We ran PBEsol+U on SrAgSn3 (I4mm) and found that its cell volume per atom is 27.4 Å³ per atom. When ordered Hf1.5Ti2.5In (C2) is calculated with DFT (PBEsol), the cell volume per atom is 19.1 Å³ per atom. We ran DFT (PBEsol) on ordered Sn0.5Ge0.5O2 (Cmmm) and found that its cell volume per atom is 10.8 Å³ per atom. We ran SevenNet-l3i5 (machine-learned potential) on YMn2Si2 (Fmmm) and found that its cell volume per atom is 15.7 Å³ per atom.